Compound & Space group & Method & Result \\
\hline
YInTe2 & R3m & r2SCAN+rVV10 & n(Y 4d) per atom summed over filled states 1.9; n(In 5s) per atom summed over filled states 1.9; centroid of the occupied In 5s PDOS (E_VBM = 0) -4.26 eV; n(In 5p) per atom summed over filled states 1.1; n(Te 5s) per atom summed over filled states 1.7; centroid of the occupied Te 5s PDOS (E_VBM = 0) -11.63 eV \\
Li3TaO4 & Pmn21 & r2SCAN & n(Ta 5d) per atom summed over filled states 2.5; centroid of the occupied Ta 5d PDOS (E_VBM = 0) -2.45 eV; n(O 2p) per atom summed over filled states 5.1; centroid of the occupied O 2p PDOS (E_VBM = 0) -1.30 eV \\
LiZnInF6 & P42nm & r2SCAN & n(F 2p) per atom summed over filled states 5.7; centroid of the occupied F 2p PDOS (E_VBM = 0) -2.18 eV \\
C10H18Cl2CoN6 & P-1 & r2SCAN+rVV10 & n(Co 3d) per atom summed over filled states 7.3; centroid of the occupied Co 3d PDOS (E_VBM = 0) -2.10 eV; n(C 2p) per atom summed over filled states 2.8; centroid of the occupied C 2p PDOS (E_VBM = 0) -5.49 eV; n(N 2p) per atom summed over filled states 3.6; centroid of the occupied N 2p PDOS (E_VBM = 0) -5.89 eV \\
Ba2PdPt3 & R-3m & r2SCAN & n(Ba 5p) per atom summed over filled states 5.9; mean energy of the filled barium 5p states measured from the Fermi level -13.81 eV; n(Pd 4d) per atom summed over filled states 9.5; mean energy of the filled palladium 4d states measured from the Fermi level -2.86 eV; n(Pt 5d) per atom summed over filled states 9.2; mean energy of the filled platinum 5d states measured from the Fermi level -3.03 eV \\
TaRh3Al2 & P4/mmm & r2SCAN & n(Ta 5d) per atom summed over filled states 3.8; mean energy of the filled tantalum 5d states measured from the Fermi level -2.57 eV; n(Rh 4d) per atom summed over filled states 8.4; mean energy of the filled rhodium 4d states measured from the Fermi level -3.18 eV; n(Al 3p) per atom summed over filled states 2.1; mean energy of the filled aluminum 3p states measured from the Fermi level -4.34 eV \\
Ti12NiAl3 & P4/mmm & r2SCAN & n(Ti 3d) per atom summed over filled states 3.0; mean energy of the filled titanium 3d states measured from the Fermi level -1.29 eV; n(Ni 3d) per atom summed over filled states 8.8; mean energy of the filled nickel 3d states measured from the Fermi level -1.92 eV; n(Al 3p) per atom summed over filled states 2.7; mean energy of the filled aluminum 3p states measured from the Fermi level -2.44 eV \\
Sr2Zn3Sn & Fmmm & r2SCAN & n(Zn 3d) per atom summed over filled states 10; mean energy of the filled zinc 3d states measured from the Fermi level -7.32 eV; n(Sn 5s) per atom summed over filled states 1.7; mean energy of the filled tin 5s states measured from the Fermi level -7.23 eV; n(Sn 5p) per atom summed over filled states 4.2; mean energy of the filled tin 5p states measured from the Fermi level -1.87 eV \\
Hf2N2S & Immm & r2SCAN & n(Hf 5d) per atom summed over filled states 2.0; centroid of the occupied Hf 5d PDOS (E_VBM = 0) -3.52 eV; n(N 2p) per atom summed over filled states 4.2; centroid of the occupied N 2p PDOS (E_VBM = 0) -2.91 eV; n(S 3p) per atom summed over filled states 4.8; centroid of the occupied S 3p PDOS (E_VBM = 0) -2.68 eV \\
Ag2S & P4/nmm & r2SCAN+rVV10 & n(Ag 4d) per atom summed over filled states 9.8; centroid of the occupied Ag 4d PDOS (E_VBM = 0) -4.12 eV; n(S 3p) per atom summed over filled states 4.9; centroid of the occupied S 3p PDOS (E_VBM = 0) -3.47 eV \\
Sc4Pt2ZnGa & R-3m & r2SCAN & n(Ga 4s) per atom summed over filled states 1.3; mean energy of the filled gallium 4s states measured from the Fermi level -6.71 eV; n(Ga 4p) per atom summed over filled states 2.7; mean energy of the filled gallium 4p states measured from the Fermi level -2.61 eV \\
Mn2InO5 & Pbam & r2SCAN+U & n(O 2p) per atom summed over filled states 5.0; centroid of the occupied O 2p PDOS (E_VBM = 0) -3.30 eV \\